r²SCAN+rVV10 predicts that CuNi5Zn2 (space group I4/mmm) (on the lattice of CuNi5Al2) has a density of states within about 0.2 eV of the Fermi level of 0.766 states/eV per atom, a spin polarisation near the Fermi level of -56.44 % and a largest spin moment on one atom of 0.518 μB.
r2SCAN gives an atomically thin sheet of Mo$_4$Se$_3$Te$_5$ a density of states within about 0.2 eV of the Fermi level of 0.205 states/eV per atom.
PBEsol gives YCo2Si2 (space group I4/mmm) a density of states within about 0.2 eV of the Fermi level of 0.569 states/eV per atom.
WC predicts that MnFe2Al3 (space group P4/mmm) has a density of states within about 0.2 eV of the Fermi level of 0.976 states/eV per atom, a spin polarisation near the Fermi level of -66.89 %, a largest spin moment on one atom of 2.045 μB, a magnetocrystalline anisotropy (positive for an easy axis) of 0.068 meV/atom, a magnetocrystalline anisotropy per volume (positive for an easy axis) of 0.915 MJ/m³ and an orbital moment of the most magnetic element of 0.054 μB.